According to r2SCAN meta-GGA, a neutral vacancy on the P sublattice in In4PAsSb2 (R3m, #160) (32 atoms per supercell) has a theoretical HOMO-LUMO energy gap ΔEHL of 0.000 eV.

At the r2SCAN meta-GGA level, Y2ScInN4 (I-4m2, #119) (remark: doubtful) shows a reciprocal of the direction-averaged inverse hole effective mass of 0.451 m_e.

In experiments on SiO2 (amorphous), the ionisation energy is 9.4 eV. At the HSE06@PBE level, the (0 0 1) surface plane of low cristobalite (SiO2) (5.2 Å thick) shows a VBM depth below vacuum of 9.0 eV.

According to PET-OMat-S (machine-learned potential), VWN2 (Imm2, #44) has a compression modulus of 364 GPa.

At the PET-MAD-S 1.6+D3(BJ) (machine-learned potential) level, Cs5Ca2As3 (I4/mmm) shows a mean atomic volume of 38 Å³/atom.

According to HSE06@PBE, vacancy-ordered double perovskite K2PtBr6(1 1 1) (Fm-3m, #225) (6.1 Å thick) has a conduction band minimum below the vacuum level of 4.5 eV.

According to SCAN, ZrGe2SiO8(1 0 0) (Cmmm, #65) (9.3 Å thick) has a theoretical Eg of 1.4 eV.

At the WC level, LiAg3(1 0 0) (I4/mmm, #139) (8.0 Å thick) (remark: doubtful: it includes the strain energy of another functional's geometry) shows a γ_surf of 1.0 J/m^2.

According to SevenNet-0 (machine-learned potential), LaAlGe(1 1 0) (I4_1md, #109) (4.5 Å thick) has a γ_surf of 0.8 J/m^2.

At the DFT-LDA level, Ni6GaSn (P-6m2, #187) shows an electronic density of states near the Fermi level (within about 0.4 eV) of 0.876 states/eV per atom.

According to SevenNet-l3i5+D3(BJ) (machine-learned potential), BiNbTe4 (Imma) has a mean atomic volume of 32 Å³/atom.

At the DFT (PBEsol) level, ZnSnAsP (Cc, #9) shows a theoretical Eg of 0.3 eV.

At the DFT (PBEsol) level, the (010) surface of YSc2AlN4 (Cm) (6.3 Å film) shows a conduction band minimum below the vacuum level of 2.1 eV.

At the BLYP level, WC-type TaN shows an electronic density of states near the Fermi level (within about 0.4 eV) of 0.059 states/eV per atom.

According to DFT (PBE), Ba substituting for Sr in SrAl4 (I4/mmm) (1 in 5) has an electronic density of states near the Fermi level (within about 0.4 eV) of 0.285 states/eV per atom.

In the lab, GaSb (F-43m) shows an ionisation energy of 4.91 eV. At the r2SCAN meta-GGA level, 2H-GaSb(11-20) (12.8 Å thick) shows a VBM depth below vacuum of 4.8 eV.